Au2 Sc1 Ti1 [P4/mmm] by PBEsol+DMFT => calculated band gap 0.00 eV
GeSn5C2 [R3m] by PET-MAD-S 1.6 (machine-learned potential) => elastic constant C11 88.63 GPa, elastic constant C12 45.01 GPa, elastic constant C13 44.68 GPa, elastic constant C33 108.5 GPa, elastic constant C44 -9.28 GPa
mercury(II) hexafluorosilicate [R-3] by HSE => wavenumber of the lowest-lying optical phonon at the Brillouin zone centre (negative if imaginary) 91.14 1/cm
copper germanium telluride [Imm2], ε_biax = +2% in the (010) plane by PET-MAD-S 1.6 (machine-learned potential) (remark: without LO-TO splitting) => top zone-centre optical mode 212 1/cm
Ba1 F6 Te1 [C2/m] by r²SCAN => E_f -2.87 eV per atom
Pd8TeS [P-4] by HSE => E_f -0.37 eV per atom
Sc6 Si1 Sn2 Te3 [C2/m], at 1 gigapascals by r²SCAN => maximum first-shell bond length around tin 2.875 Å, ΔV/V -1.505 %
Al3 Zr2 [P4/m] by HSE => V/N 18.5 Å3/atom